short-circuited IrO2(100)/Hf0.5Zr0.5O2(001)/IrO2(100) capacitor with a polar Pca2_1 film and O-terminated electrodes, 8 cation planes thick, ordered alloy, rutile IrO2 strained to fit the film, abrupt single-domain model, polarization counted from cubic fluorite, with 1 O added for each outermost cation at its top interface, polarized away from the top interface, at the interface that the polarization points toward / r2SCAN+rVV10 (remark: not checked against measurements; the film became distorted at an interface; the film reconstructed here) / number of contacts from film Zr to electrode O, normalized by interface area: 6.3 per nm² / minimum distance between Zr in the film and O in the electrode: 2.07 Å / average length of interfacial contacts between Zr atoms of the film and O atoms of the electrode: 2.27 Å / number of contacts from film Hf to electrode Ir, normalized by interface area: 6.3 per nm² / minimum distance between Hf in the film and Ir in the electrode: 2.68 Å / average length of interfacial contacts between Hf atoms of the film and Ir atoms of the electrode: 3.24 Å